Calculated properties

When Mg2HfZr3N6(0 1 0) surface (C2/m, No. 12) (4.8 Å thick film) is calculated with r2SCAN, the theoretical bandgap energy is 0.00 eV.
When TiPdCuIn(1 1 0) surface (F-43m, No. 216) (8.9 Å thick film) is calculated with TASK, the near-Fermi-level density of states (DOS, window half-width ≈ 0.2 eV) is 0.606 states/eV per atom.
When Zr3MnAl3Si2(10-10) surface (P-62m, No. 189) (11.4 Å thick film) is calculated with PBEsol, the near-Fermi-level density of states (DOS, window half-width ≈ 0.2 eV) is 0.519 states/eV per atom.
We ran AM05 on a neutral V(As) center in HfTiAsP (P63mc, No. 186) (calculated in a cell of 32 atoms) and found that its near-Fermi-level density of states (DOS, window half-width ≈ 0.4 eV) is 0.437 states/eV per atom.
When Co4Pt3Ni(0 1 0) surface (Immm, No. 71) (3.7 Å thick film) is calculated with HSE06 (remark: doubtful), the electron work function is 4.81 eV.
We ran r2SCAN on Al2WO6 (P-31m, No. 162) and found that its length of lattice vector a is 4.758 angstrom and its lattice parameter c is 4.279 angstrom.
When the (11-20) surface of CaBe2P2 (P-3m1) (9.3 Å film) is calculated with rSCAN (remark: doubtful: it includes the strain energy of another functional's geometry), the surface energy σ is 0.80 J m-2.
We ran BEEF-vdW on a neutral Ne(i) center in Ca2ScPt7P3 (I-4m2, No. 119) (vs. pure elements, 26 atoms/cell) (remark: doubtful: it includes the strain energy of another functional's geometry) and found that its ΔEf is 3.07 eV.
When a Hg(Al) center (next to 2 As and 2 P) in Ga4Al3P3As4 (Cm, No. 8) (1 of 6 replaced) is calculated with r2SCAN (remark: doubtful), the cell spin magnetic moment is 0.444 Bohr magnetons and the largest local magnetic moment (spin contribution) is 0.052 Bohr magnetons.
We ran HSE06 on Ti3Se (I-4, No. 82) (remark: doubtful: it includes the strain energy of another functional's geometry) and found that its formation enthalpy is -0.72 eV atom⁻¹.
We ran optB88-vdW on In substituting for Ge (next to 1 Ga and 2 Ge) in Ca3Ga2Ge4 (C2/m) (1 in 12) (remark: doubtful: it includes the strain energy of another functional's geometry) and found that its ΔE_sub is 0.39 eV.
We ran PBEsol on Gd3Ni3AlGa2 (Amm2, No. 38) and found that its near-Fermi-level density of states (DOS, window half-width ≈ 0.4 eV) is 0.718 states/eV per atom, its spin polarisation in the vicinity of the Fermi level is -1.20 %, its largest local magnetic moment (spin contribution) is 6.812 Bohr magnetons and its enthalpy of mixing ΔH_mix from the P-62m end members GdNiAl and GdNiGa is -2.763 meV atom⁻¹.
When a Mn(Cu) center in stannite Cu2CdSnSe4 (I-42m, No. 121) (1 of 10 replaced) is calculated with r2SCAN, the length of lattice vector a is 5.879 angstrom, the lattice parameter c is 11.55 angstrom, the doped-site bond distance d_avg, averaged over the 4 nearest neighbours is 2.535 angstrom and the relative change in mean atomic volume is 1.607 %.
We ran r²SCAN+D3(BJ) on a Sn(Mg) center in MgScCu2 (Fm-3m, No. 225) (1 of 8 replaced) and found that its ΔE_sub is -0.95 eV.
When a Mg(Ti) center in TiNbSi (P31m, No. 157) (1 of 9 replaced) is calculated with rev-vdW-DF2 (remark: doubtful: it includes the strain energy of another functional's geometry), the ΔE_sub is 0.86 eV.
We ran PBEsol on a film, in (11-20) orientation, of RuCo2PtAl4 (approx. thickness: 8 Å, orientation: {110} (parent cubic basis)) and found that its theoretical bandgap energy is 0.00 eV.